We ran PET-MAD-S 1.6 (machine-learned potential) on rhombohedral ZnInF<sub>6</sub> (No. 148) and found that its mean atomic volume is 12.9 Å³/atom.

We ran PET-MAD-S 1.6 (machine-learned potential) on cubic RbRaF<sub>6</sub> (No. 200) (under uniaxial strain of -2% in the [001] direction) and found that its mean atomic volume is 15.6 Å³/atom.